r2SCAN+SOC run on Mg4Pd5Sn6 in Cm, Pb at the Mg position (site 3 of 4), substituted fraction x = 1/12 finished: density of states within about 0.4 eV of the Fermi level = 0.375 states/eV per atom
r2SCAN+D3(BJ) run on Hf4TaSe10 in P-1, Ti at the Hf position (site 1 of 2), substituted fraction x = 1/8 finished: density of states within about 0.4 eV of the Fermi level = 0.305 states/eV per atom
r2SCAN meta-GGA run on Pd3AuCu4Sn4 in I4mm (remark: doubtful) finished: density of states within about 0.4 eV of the Fermi level = 0.396 states/eV per atom
r2SCAN+SOC run on purple plague (AuAl2) finished: density of states within about 0.4 eV of the Fermi level = 0.279 states/eV per atom
DFT (PBEsol) run on Sr2PbGe2 in Cmmm, neutral O in an interstitial position, supercell of 30 atoms finished: density of states within about 0.4 eV of the Fermi level = 0.392 states/eV per atom
r2SCAN meta-GGA run on LaZn2GaGe in Cmme, Sb at the Ge position, substituted fraction x = 1/6 finished: density of states within about 0.4 eV of the Fermi level = 0.266 states/eV per atom
r2SCAN+rVV10 run on MnAu2Ga in Pmmm finished: density of states within about 0.4 eV of the Fermi level = 0.370 states/eV per atom, largest spin moment on one atom = 4.240 μB
vdW-DF2 run on CaY2Al9 in R-3m, neutral Y antisite on the Ca site, supercell of 48 atoms finished: density of states within about 0.4 eV of the Fermi level = 0.478 states/eV per atom
vdW-DF-C09 run on Ge2SSe in P3m1, As at the Se position, substituted fraction x = 1/9 finished: density of states within about 0.4 eV of the Fermi level = 0.098 states/eV per atom
r2SCAN+SOC run on Mg6ZnGa in Fmmm, Au substituting for Mg (next to 2 Ga, 8 Mg and 2 Zn), 1 in 24 finished: density of states within about 0.4 eV of the Fermi level = 0.364 states/eV per atom
HISS run on Ru3Ir in P6_3/mmc, Fe at the Ru position, substituted fraction x = 1/18 finished: density of states within about 0.4 eV of the Fermi level = 0.564 states/eV per atom, spin polarisation near the Fermi level = 0.23 %, net spin moment of the cell = 2.074 μB, largest spin moment on one atom = 3.693 μB
HSE06 hybrid DFT run on Pt4Cu5Al in P-1, Cd at the Cu position (next to 2 Al, 6 Cu and 4 Pt), substituted fraction x = 1/15 finished: density of states within about 0.4 eV of the Fermi level = 0.221 states/eV per atom